Computed values

crystal, space group, system, theory, enthalpy of formation [eV atom⁻¹]
hexagonal Zr₃Fe₂CoSn₃, #189, -, r2SCAN, -0.32
monoclinic Co₃Sn₃As₄, #14, -, r2SCAN+rVV10, -0.14
rhombohedral Ca₃Pm₃TlSnN₂, #166, -, r2SCAN+rVV10, -1.09
Cr3SiTe4, Cmmm, -, r2SCAN, -0.14
chalcopyrite MgSiAs₂, -, -, HSE06, -0.39
triclinic ScGeNbO₆, #2, -, r2SCAN, -2.81
trigonal Al₂Sn₃N₄, #164, -, r2SCAN+rVV10, -0.63
monoclinic CdGa₂O₂, #14, -, r2SCAN, -1.32
TiV3O8, P1, -, r2SCAN+U, -2.65
orthorhombic Sc₂₁Ge₁₃Si, #67, without spin polarization, r2SCAN, -0.90
trigonal Na₂In₃Bi₃, #156, -, PBEsol, -0.12
monoclinic CuBi, #14, -, LDA, 0.05
triclinic K₃Mn₅Al₂TiO₁₆, #2, -, r2SCAN+rVV10, -2.48
orthorhombic ScTi₂Mn, #59, -, r2SCAN, -0.04
monoclinic SrPrMn₂O₅F, #4, -, r2SCAN, -2.93
cubic LiGa₄PbAs₃, #215, -, r2SCAN, -0.21
trigonal Li₂TiF₆, #163, -, r2SCAN, -3.42
monoclinic NbRuSe₄, #12, -, r2SCAN+rVV10, -0.75
rhombohedral MnRu₃Si₄, #146, -, PBEsol, -0.64
Cu2TiO5, C2, -, r2SCAN, -1.57
MgGa2SiO6, P-1, -, r2SCAN, -2.57
Mn4SiB2, Cmmm, -, r2SCAN, -0.29
monoclinic Cu₅O₄F, #11, -, r2SCAN+rVV10, -0.87
ClF·HF, P21/m, -, rev-vdW-DF2, -0.99